Relaxed structures from a DFT study of In on B's site at the P core of the 30° Shockley partial in BP (F-43m)

They can include metastable forms and reference structures, such as a clean host or a free molecule. Learned potentials proposed many of the starting structures, and made any amorphous part.

The defect in the dipole's cell (B287InP288, charge -1, net moment 1 μB), relaxed in r2SCAN:
576
Lattice="17.1489 -15.7539 0.7958 16.2748 15.7539 -0.6512 0 0 12.8304" pbc="T T T"
P 10.038 7.585 -0.244
B 11.898 8.219 -0.153
B 22.997 8.191 -0.195
P 13.775 4.906 -0.099
P 19.339 4.911 -0.081
B 15.628 5.56 -0.079
B 21.175 5.573 -0.124
P 15.61 7.525 -0.092
P 21.158 7.527 -0.134
B 17.463 8.175 -0.088
P 17.467 10.138 -0.067
P 11.905 10.184 -0.134
B 13.775 10.817 -0.075
B 19.316 10.786 -0.085
P 17.552 2.288 -0.011
B 13.83 2.939 -0.043
B 19.383 2.95 -0.037
P 19.34 12.746 -0.033
P 13.817 12.78 -0.012
B 15.687 13.432 0.012
P 10.324 -0.377 0.144
P 15.8 -0.335 0.088
B 12.128 0.301 0.084
B 17.627 0.324 0.068
B 10.367 -2.35 0.239
B 21.469 -2.276 0.213
P 23.414 -5.536 0.36
B 8.579 -5.016 0.38
B 25.288 -4.858 0.449
P 8.571 -3.098 0.371
P 25.292 -2.856 0.408
P 6.723 -5.626 0.47
B 4.904 -2.369 0.583
B 27.209 -2.25 0.73
P 4.953 -0.389 0.721
B 3.166 0.321 0.788
P 32.954 -0.336 0.926
B 31.141 0.335 0.97
P 3.304 2.306 0.982
B 5.178 2.935 1.034
P 27.363 -0.282 1.089
P 5.293 4.922 1.088
B 27.596 3.023 1.228
P 27.618 4.963 1.257
B 7.166 5.628 1.278
B 9.071 8.226 1.328
P 25.766 2.396 1.411
P 10.97 4.902 1.434
B 23.936 5.609 1.374
P 23.926 7.548 1.38
B 22.143 2.968 1.506
P 16.565 4.906 1.534
P 22.107 4.927 1.467
B 12.832 5.563 1.487
B 18.409 5.561 1.523
P 12.82 7.538 1.468
P 18.389 7.521 1.511
B 14.682 8.184 1.508
B 20.233 8.173 1.483
P 20.234 10.127 1.5
P 14.691 10.152 1.53
B 16.551 10.8 1.547
B 20.408 0.335 1.644
P 14.778 2.283 1.588
P 20.321 2.298 1.567
B 11.096 2.92 1.555
B 16.616 2.943 1.581
P 16.588 12.766 1.604
B 18.443 13.421 1.597
B 16.81 -12.772 1.746
P 7.664 -0.538 1.732
P 13.04 -0.349 1.716
P 18.579 -0.329 1.675
P 24.074 -0.272 1.669
B 14.867 0.319 1.684
P 9.345 2.108 1.713
P 14.957 -13.434 1.752
P 16.861 -10.808 1.804
B 18.721 -10.154 1.82
P 18.742 -8.186 1.845
B 15.035 -7.532 1.842
P 15.022 -5.573 1.832
B 16.866 -4.915 1.822
P 11.292 -2.987 1.849
P 16.825 -2.952 1.777
B 13.117 -2.312 1.79
B 18.667 -2.293 1.774
B 9.425 0.198 1.797
B 13.184 -10.142 1.852
P 13.191 -8.189 1.87
B 20.604 -7.531 1.886
P 20.599 -5.56 1.871
B 11.324 -4.945 1.885
B 22.458 -4.892 1.931
P 22.428 -2.922 1.865
B 24.282 -2.228 1.923
B 9.501 -7.566 1.966
P 9.493 -5.625 1.972
B 7.647 -2.437 1.983
B 25.761 0.537 1.987
P 24.332 -8.161 2.057
P 26.233 -5.539 2.1
B 5.802 -4.986 2.101
P 5.813 -3.043 2.138
B 28.118 -4.914 2.254
P 28.153 -2.944 2.322
B 6.012 0.287 2.311
B 30.054 -2.311 2.395
P 2.253 -0.346 2.374
B 0.436 0.33 2.419
P 30.237 -0.333 2.56
B 28.46 0.338 2.636
P 6.211 2.248 2.62
P 28.508 2.332 2.776
P 8.143 4.871 2.904
B 26.699 5.615 2.882
B 8.162 2.852 3.02
B 24.839 3.116 2.978
P 24.84 5.015 2.972
B 10.013 5.553 2.999
P 10.007 7.544 2.964
B 23.004 8.178 3.013
P 23.057 2.336 3.114
P 13.78 4.906 3.113
P 19.343 4.909 3.126
B 15.631 5.562 3.13
B 21.181 5.57 3.083
P 15.613 7.527 3.116
P 21.161 7.524 3.074
B 11.879 8.193 3.057
B 17.465 8.178 3.119
P 17.472 10.142 3.139
P 11.892 10.17 3.076
B 13.766 10.809 3.136
B 19.324 10.793 3.121
B 23.091 0.357 3.219
P 12.029 2.271 3.182
P 17.558 2.288 3.196
B 13.857 2.939 3.188
B 19.39 2.948 3.169
P 13.806 12.776 3.201
P 19.355 12.757 3.172
B 15.677 13.429 3.225
P 17.698 -13.439 3.346
P 15.816 -0.335 3.294
P 21.305 -0.313 3.283
B 12.102 0.297 3.319
B 17.646 0.325 3.272
B 14.066 -12.763 3.384
B 19.556 -12.777 3.376
P 14.098 -10.803 3.436
P 19.639 -10.811 3.427
B 15.946 -10.149 3.418
P 15.96 -8.187 3.441
B 17.812 -7.532 3.445
P 17.801 -5.568 3.434
B 14.093 -4.923 3.437
P 14.054 -2.963 3.395
P 19.613 -2.947 3.402
B 15.888 -2.299 3.37
B 21.457 -2.275 3.424
P 10.283 -0.425 3.413
B 21.519 -10.166 3.482
P 10.428 -8.202 3.547
P 21.54 -8.184 3.507
B 12.268 -7.54 3.486
P 12.256 -5.588 3.478
B 19.653 -4.911 3.455
B 10.369 -2.366 3.476
B 23.403 -7.501 3.615
P 23.413 -5.527 3.577
B 8.564 -4.978 3.595
P 8.546 -3.026 3.594
P 25.304 -2.867 3.61
P 6.723 -5.629 3.68
B 25.292 -4.861 3.657
B 4.932 -2.348 3.782
B 27.232 -2.262 3.92
P 5.046 -0.366 3.901
B 25.796 0.533 3.874
B 3.222 0.319 3.972
P 27.472 -0.295 4.189
P 32.932 -0.338 4.156
B 31.114 0.334 4.204
P 3.361 2.301 4.152
B 5.266 2.942 4.219
P 5.307 4.917 4.297
B 27.609 3.029 4.405
P 25.79 2.39 4.476
P 27.622 4.966 4.455
B 7.19 5.551 4.457
B 9.068 8.217 4.534
P 10.964 4.894 4.639
B 23.935 5.608 4.608
P 23.926 7.546 4.606
P 9.124 2.227 4.689
B 11.005 2.917 4.714
B 22.141 2.97 4.724
P 16.569 4.906 4.742
P 22.106 4.927 4.683
B 12.828 5.558 4.694
B 18.411 5.562 4.729
P 12.816 7.53 4.675
P 18.39 7.521 4.718
B 14.68 8.18 4.715
B 20.233 8.172 4.689
P 14.691 10.147 4.736
P 20.231 10.125 4.708
P 24.18 -0.266 4.765
P 14.795 2.284 4.801
P 20.319 2.299 4.782
B 16.627 2.943 4.794
B 16.552 10.798 4.753
P 16.591 12.764 4.808
B 18.448 13.422 4.798
P 13.062 -0.35 4.915
P 18.571 -0.329 4.899
B 14.882 0.318 4.886
B 20.392 0.335 4.874
P 14.947 -13.435 4.97
B 16.799 -12.772 4.962
P 16.858 -10.807 5.014
B 18.72 -10.15 5.03
B 15.035 -7.531 5.049
P 15.022 -5.573 5.04
B 16.866 -4.915 5.029
P 16.825 -2.953 4.986
B 13.125 -2.316 4.997
B 18.666 -2.293 4.984
B 9.288 0.266 4.978
B 13.186 -10.14 5.056
P 13.192 -8.189 5.077
P 18.741 -8.183 5.055
B 20.604 -7.53 5.095
P 20.602 -5.556 5.079
B 11.33 -4.956 5.095
B 22.462 -4.881 5.141
P 11.304 -3.004 5.059
P 22.438 -2.91 5.071
B 24.305 -2.22 5.114
P 24.351 -8.204 5.236
B 9.502 -7.571 5.168
P 9.497 -5.633 5.168
P 26.228 -5.544 5.308
B 5.797 -4.987 5.308
B 7.629 -2.437 5.252
P 5.8 -3.044 5.352
B 28.109 -4.915 5.466
P 28.141 -2.938 5.538
B 5.916 0.307 5.549
B 30.036 -2.308 5.61
P 7.624 -0.543 5.602
P 2.277 -0.344 5.562
B 0.462 0.329 5.61
P 30.148 -0.325 5.793
P 6.187 2.265 5.841
B 28.307 0.361 5.873
P 28.459 2.337 5.988
P 8.129 4.872 6.114
B 26.705 5.602 6.088
B 8.126 2.871 6.167
B 24.901 2.962 6.178
P 24.873 4.933 6.176
B 10.006 5.549 6.203
P 10.005 7.539 6.17
B 22.998 8.188 6.219
P 23.083 2.316 6.316
P 13.777 4.906 6.317
P 19.341 4.911 6.334
B 15.63 5.561 6.336
B 21.176 5.573 6.291
P 15.611 7.525 6.323
P 21.159 7.525 6.281
B 11.878 8.188 6.262
B 17.464 8.176 6.326
P 17.468 10.139 6.347
P 11.892 10.165 6.28
B 13.767 10.806 6.34
B 19.318 10.789 6.329
B 23.225 0.362 6.401
P 11.983 2.272 6.355
P 17.563 2.288 6.405
B 13.833 2.941 6.374
B 19.39 2.951 6.378
P 13.81 12.773 6.402
P 19.342 12.752 6.379
B 15.681 13.428 6.426
P 17.722 -13.44 6.538
P 15.808 -0.338 6.505
P 21.376 -0.312 6.471
B 12.132 0.306 6.499
B 17.633 0.324 6.484
B 14.037 -12.769 6.593
B 19.596 -12.779 6.56
P 14.088 -10.806 6.644
P 19.648 -10.812 6.628
B 15.94 -10.149 6.625
P 15.957 -8.186 6.648
P 17.802 -5.565 6.641
B 14.092 -4.926 6.645
P 14.055 -2.965 6.604
P 19.618 -2.942 6.608
B 15.888 -2.301 6.579
B 21.467 -2.271 6.629
P 10.331 -0.376 6.564
B 21.524 -10.169 6.688
P 21.543 -8.19 6.712
B 12.268 -7.549 6.694
B 17.809 -7.529 6.652
P 12.256 -5.599 6.687
B 19.655 -4.908 6.661
B 10.371 -2.355 6.659
P 10.425 -8.207 6.755
B 23.414 -7.533 6.805
P 23.415 -5.541 6.775
B 8.582 -5.027 6.795
P 8.577 -3.112 6.79
P 25.291 -2.857 6.823
P 6.723 -5.631 6.884
B 25.287 -4.86 6.865
B 4.907 -2.351 6.988
B 27.207 -2.252 7.145
P 4.96 -0.356 7.121
B 3.168 0.326 7.196
P 32.947 -0.339 7.338
B 31.136 0.334 7.382
P 3.348 2.305 7.363
B 5.256 2.945 7.436
P 27.362 -0.282 7.505
P 5.301 4.92 7.511
B 27.595 3.023 7.644
P 27.618 4.963 7.673
B 7.185 5.557 7.667
B 9.068 8.216 7.738
P 9.139 2.237 7.817
P 25.766 2.396 7.828
P 10.966 4.899 7.84
B 23.936 5.607 7.79
P 23.926 7.546 7.796
B 11.011 2.927 7.908
B 22.145 2.969 7.922
P 16.568 4.906 7.948
P 22.108 4.926 7.883
B 12.83 5.561 7.9
B 18.41 5.561 7.938
P 12.816 7.532 7.882
P 18.39 7.52 7.926
B 14.679 8.181 7.922
B 20.234 8.172 7.897
P 14.689 10.148 7.944
P 20.233 10.126 7.914
P 14.791 2.284 7.993
P 20.323 2.299 7.983
B 16.625 2.943 7.991
B 16.549 10.798 7.961
P 16.585 12.764 8.017
B 18.439 13.42 8.008
P 7.661 -0.55 8.081
P 13.044 -0.348 8.127
P 18.581 -0.329 8.091
P 24.074 -0.272 8.084
B 9.378 0.278 8.132
B 14.872 0.319 8.095
B 20.409 0.336 8.06
P 14.951 -13.434 8.162
B 16.8 -12.771 8.15
P 16.858 -10.807 8.215
B 18.719 -10.15 8.23
P 15.023 -5.574 8.248
B 16.867 -4.915 8.237
P 16.827 -2.953 8.193
B 13.121 -2.315 8.202
B 18.668 -2.293 8.19
B 13.184 -10.143 8.268
P 13.191 -8.191 8.287
P 18.739 -8.184 8.257
B 15.035 -7.532 8.258
B 20.602 -7.53 8.297
P 20.598 -5.559 8.283
B 11.329 -4.955 8.295
B 22.457 -4.887 8.34
P 11.3 -3.002 8.255
P 22.427 -2.919 8.276
B 24.281 -2.227 8.337
P 24.348 -8.202 8.441
B 9.502 -7.57 8.381
P 9.496 -5.632 8.387
B 7.648 -2.445 8.391
B 25.76 0.537 8.403
P 26.231 -5.546 8.512
B 5.801 -4.987 8.511
P 5.809 -3.045 8.543
B 28.115 -4.92 8.668
P 28.151 -2.947 8.736
B 6.007 0.28 8.715
B 30.052 -2.313 8.81
P 2.243 -0.347 8.778
B 0.43 0.329 8.824
P 30.236 -0.334 8.974
P 6.195 2.247 9.035
B 28.459 0.338 9.051
P 28.508 2.332 9.191
B 8.13 2.868 9.305
P 8.131 4.878 9.315
B 26.699 5.615 9.298
B 24.839 3.116 9.395
P 24.841 5.016 9.389
B 10.008 5.553 9.407
P 10.006 7.544 9.376
B 23.003 8.179 9.427
P 12.018 2.275 9.544
P 23.058 2.336 9.531
P 13.778 4.906 9.521
P 19.343 4.909 9.541
B 15.629 5.561 9.543
B 21.181 5.57 9.498
P 15.612 7.525 9.529
P 21.161 7.524 9.489
B 11.879 8.193 9.47
B 17.463 8.176 9.533
P 11.892 10.17 9.49
B 19.318 10.787 9.535
B 23.091 0.357 9.635
P 17.558 2.288 9.61
B 13.851 2.938 9.564
B 19.39 2.949 9.585
P 17.469 10.138 9.553
B 13.766 10.809 9.551
P 19.347 12.748 9.582
P 13.807 12.776 9.615
B 15.678 13.429 9.639
P 17.693 -13.438 9.736
B 19.547 -12.773 9.748
P 15.815 -0.335 9.708
P 21.305 -0.313 9.699
B 12.093 0.303 9.714
B 17.645 0.325 9.687
B 14.066 -12.763 9.797
P 19.635 -10.808 9.832
B 15.946 -10.148 9.832
P 17.801 -5.567 9.85
P 14.055 -2.963 9.81
P 19.613 -2.947 9.818
B 15.888 -2.299 9.785
B 21.457 -2.275 9.839
P 10.272 -0.414 9.762
P 14.098 -10.803 9.851
B 21.513 -10.159 9.893
P 15.959 -8.186 9.856
P 21.537 -8.181 9.915
B 12.268 -7.541 9.902
B 17.811 -7.531 9.86
P 12.256 -5.589 9.893
B 14.093 -4.923 9.852
B 19.653 -4.911 9.869
B 10.369 -2.363 9.851
P 10.428 -8.203 9.964
B 23.404 -7.504 9.997
P 23.413 -5.528 9.972
B 8.564 -4.978 10.004
P 8.548 -3.027 9.999
P 25.304 -2.866 10.023
P 6.722 -5.628 10.092
B 25.292 -4.86 10.066
B 4.919 -2.37 10.184
B 27.232 -2.262 10.334
P 5.015 -0.403 10.288
B 25.797 0.533 10.29
B 3.204 0.315 10.368
P 3.301 2.306 10.522
P 27.473 -0.295 10.603
P 32.932 -0.337 10.569
B 31.115 0.334 10.617
B 5.161 2.948 10.57
P 5.29 4.927 10.707
P 9.286 2.134 10.81
B 27.611 3.029 10.822
B 7.167 5.626 10.835
P 25.791 2.391 10.892
P 27.623 4.966 10.871
B 9.07 8.23 10.942
P 10.965 4.904 11.047
B 23.935 5.61 11.024
P 23.926 7.549 11.021
B 11.059 2.924 11.089
B 22.139 2.97 11.14
P 22.105 4.928 11.099
B 12.83 5.562 11.106
B 18.409 5.561 11.144
P 12.819 7.536 11.089
P 18.388 7.52 11.133
B 14.682 8.182 11.128
B 20.232 8.172 11.104
P 20.23 10.125 11.122
P 24.18 -0.266 11.18
P 14.779 2.284 11.203
P 20.317 2.299 11.199
B 16.617 2.943 11.203
P 16.565 4.906 11.156
P 14.693 10.15 11.151
B 16.553 10.799 11.167
P 16.593 12.765 11.223
B 18.449 13.421 11.213
P 13.05 -0.348 11.322
P 18.57 -0.329 11.315
B 9.314 0.234 11.33
B 14.873 0.319 11.295
B 20.391 0.334 11.29
P 14.951 -13.435 11.381
B 16.806 -12.772 11.369
P 16.858 -10.808 11.427
B 18.718 -10.152 11.442
B 16.866 -4.915 11.446
P 16.824 -2.952 11.402
B 13.12 -2.312 11.407
B 18.665 -2.293 11.4
B 13.187 -10.14 11.472
P 13.192 -8.187 11.494
P 18.741 -8.184 11.468
B 15.036 -7.531 11.465
B 20.604 -7.528 11.507
P 15.022 -5.572 11.456
P 20.602 -5.556 11.492
B 11.326 -4.947 11.504
B 22.464 -4.887 11.548
P 11.296 -2.99 11.46
P 22.439 -2.913 11.483
B 24.305 -2.221 11.528
P 24.334 -8.161 11.621
B 9.501 -7.567 11.583
P 9.494 -5.627 11.582
P 26.23 -5.536 11.72
B 5.797 -4.986 11.722
B 7.63 -2.427 11.653
P 5.8 -3.044 11.762
B 28.113 -4.909 11.88
P 7.618 -0.524 11.935
B 5.843 0.227 11.936
P 28.143 -2.934 11.952
B 30.039 -2.306 12.025
P 2.276 -0.344 11.975
B 0.461 0.329 12.024
P 30.152 -0.323 12.209
P 5.837 2.153 12.175
B 28.309 0.361 12.289
P 28.463 2.338 12.403
P 8.129 5.181 12.507
B 26.705 5.604 12.504
B 24.901 2.963 12.593
P 24.873 4.934 12.591
B 10.043 5.62 12.614
P 23.083 2.316 12.731
In 8.057 2.813 12.681
B 23.225 0.361 12.816
P 11.987 2.266 12.772
P 21.377 -0.315 12.886
P 17.717 -13.44 12.954
B 14.045 -12.769 13.009
B 19.583 -12.781 12.974
P 19.641 -10.813 13.043
B 15.942 -10.151 13.041
P 14.049 -2.962 13.019
P 19.618 -2.943 13.023
B 15.883 -2.299 12.993
P 14.09 -10.806 13.06
B 21.514 -10.163 13.101
P 15.958 -8.188 13.064
P 21.54 -8.185 13.126
B 12.265 -7.542 13.11
B 17.812 -7.531 13.068
P 12.251 -5.588 13.102
P 17.803 -5.567 13.057
B 14.089 -4.923 13.06
B 19.656 -4.909 13.077
P 10.424 -8.203 13.17
B 23.408 -7.522 13.219
